Compound & Space group & Theory & Spectral reflectance R(λ) at 450 nm [%] & Spectral reflectance R(λ) at 550 nm [%] & Spectral reflectance R(λ) at 633 nm [%] & Spectral reflectance R(λ) at 650 nm [%] \\
\hline
tetragonal Ca$_2$NiZn$_3$Ge$_4$ & P$\bar{4}$m2 & r2SCAN & 53 & 48 & 52 & 54 \\
monoclinic ZrSiAs$_2$ & Pm & r2SCAN & 51 & 54 & 49 & 49 \\
orthorhombic Sc$_2$ZnP & Amm2 & r2SCAN & 35 & 36 & 35 & 36 \\
cubic PaRu$_3$H & Pm$\bar{3}$m & r2SCAN & 45 & 56 & 57 & 58 \\
orthorhombic Mg$_2$ZrIr$_2$ & Cmmm & r2SCAN & 47 & 62 & 62 & 62 \\
tetragonal SrMgInSn$_2$ & I$\bar{4}$m2 & r2SCAN & 57 & 55 & 53 & 53 \\
tetragonal Fe$_2$Ni$_9$Al & P4/mmm & r2SCAN & 64 & 69 & 70 & 69 \\
orthorhombic TiRhCu & Pnma & r2SCAN & 51 & 54 & 53 & 53 \\
delafossite palladium cobalt oxide & - & r2SCAN+U & 40 & 33 & 35 & 36 \\
tetragonal Zr$_6$Pb$_2$O & P4/mnc & r2SCAN & 47 & 48 & 51 & 51 \\
Y3Cu4As4O2 & I4/mmm & r2SCAN & 42 & 46 & 41 & 39 \\
cubic Ba$_3$Ni$_4$In$_4$ & I$\bar{4}$3m & r2SCAN & 47 & 53 & 56 & 56 \\
cubic TiMnIrZn & F$\bar{4}$3m & r2SCAN & 49 & 45 & 45 & 47 \\
rhombohedral Ba$_2$Ag$_6$ZnSn & R$\bar{3}$m & r2SCAN & 55 & 58 & 58 & 60 \\
tetragonal ZrPdCu & I4mm & r2SCAN & 41 & 48 & 48 & 48 \\
tetragonal Mg$_2$Ir$_5$PtB$_2$ & P4/mbm & r2SCAN & 52 & 58 & 59 & 59 \\
tetragonal Ru$_2$AlSi & P4/mmm & r2SCAN & 38 & 31 & 21 & 19 \\
tetragonal TaNi$_2$B$_2$ & I4/mmm & r2SCAN & 47 & 54 & 56 & 56 \\
tetragonal Ca$_2$Pd$_3$CuSn$_4$ & P$\bar{4}$m2 & r2SCAN & 40 & 61 & 72 & 73 \\
Y4RuZn3 & P4/mmm & r2SCAN & 44 & 48 & 51 & 52 \\
As10Te3 & R-3m & r2SCAN+rVV10 & 71 & 63 & 64 & 64 \\
LaY2Al9 & R-3m & r2SCAN & 63 & 62 & 66 & 66 \\
orthorhombic PdSnTe & Pca2$_1$ & r2SCAN & 58 & 58 & 59 & 59 \\
WRhP2 & P63/mmc & r2SCAN & 51 & 46 & 48 & 48 \\